First-principles data

Formula & System & Method & Remark & E_ads (negative for stable adsorption) [eV] \\
\hline
NbF5 adsorbate on the (101) surface of α-cristobalite SiO2 with a single silanol coverage of 4.9 per nm² & molecular adsorbate, areal density 0.61 nm⁻² & RPBE-D3//r²SCAN+rVV10 & the same calculation in r2SCAN+rVV10 missed its lab check; counts from the monomer, though the vapour can be largely dimers & -0.83 \\